Calculations on amorphous Co78Hf14Nb8 with DFT-r2SCAN (remark: a learned potential made the glass) yield a density of 10.200 g/cm³, a mean coordination of 12.405, a mean bond length of 2.628 Å and a formation energy of -0.010 eV/atom.
Calculations on melt-quenched amorphous Zr22Hf8.2Ta2.6O67.1 with r²SCAN+rVV10 (remark: a learned potential made the glass) yield a density of 6.73 g/cm³.
Calculations on melt-quenched amorphous Zr22.3Hf8.3Si2.7O66.7 with r²SCAN+rVV10 (remark: a learned potential made the glass) yield a density of 6.36 g/cm³.
Calculations on amorphous Si oxynitride with 23% N with r²SCAN+rVV10 (remark: a learned potential made the glass; the cells have voids) yield a density of 2.48 g/cm³.